1. CrRuCl6 in R3, #146: r²SCAN+U+rVV10 sliding energy barrier 1.11 meV Å⁻²
2. Cs3Cu8Sb4 in C2/m, #12: vdW-DF3-opt2 sliding energy barrier 0.17 meV Å⁻², energy barrier for interlayer sliding at the more resistant gap if two exist 0.17 meV Å⁻²